Calculated properties

Compound, Space group, System, Theory, Remark, Substitution energy [eV]
HfTi₅N₆, P4/mmm, "S substitutional on N (S_{N}) (site 3 of 4), 1-in-24 replacement", PBEsol, -, 2.51
RuAsP, P2/m, "Sb substitutional on As (Sb_{As}), 1-in-8 replacement", PET-OMat-S (machine-learned potential), -, 0.84
WCr2, Fd-3m, "Ti substituting for Cr, 1 in 16", PBEsol, -, 0.16
Ti₃Ta₂NbRu₆, P3̄m1, "Zr substitutional on Ta (Zr_{Ta}), 1-in-8 replacement", PET-OMAD-S (machine-learned potential), -, -0.55
ScPd₂Cu, P4/mmm, "Co substitutional on Cu (Co_{Cu}), 1-in-8 replacement", r2SCAN, -, 0.39
Hg3Te2Cl2, I213, "I substituting for Te, 1 in 8", MACE-MPA-0 (machine-learned potential), -, 0.32
Ta₂Nb₄As₃P₃, Cm, "Mo substitutional on Nb (Mo_{Nb}) (site 1 of 4), 1-in-12 replacement", PBEsol, -, 0.80
In2GaSe3, C2/m, "Pb substituting for Ga, 1 in 6", optB88-vdW, doubtful: it includes the strain energy of another functional's geometry, 0.87
β-As2Te3, R-3m, "Ir substituting for Te (6-fold site), 1 in 21", HSE06+D3(BJ), doubtful: it includes the strain energy of another functional's geometry, 0.95
L12 TaRh₃, -, "Mn substitutional on Ta (Mn_{Ta}), 1-in-8 replacement", HSE06, -, 1.92
BaSn₂Ge₂, I4/mmm, "Sr substitutional on Ba (Sr_{Ba}), 1-in-5 replacement", optB88-vdW, doubtful: it includes the strain energy of another functional's geometry, 0.52
SnHg3Se4, I-42m, "Au substituting for Hg (site 2 of 2), 1 in 12", r2SCAN, -, 0.48